DFT results

Task: estimate the LAK result for Cu4Zn2SiGeS8 (Amm2) (remark: doubtful: it includes the strain energy of another functional's geometry).
Answer: mixing enthalpy with respect to I-42m Cu2ZnGeS4 and I-42m Cu2ZnSiS4 1.416 meV atom⁻¹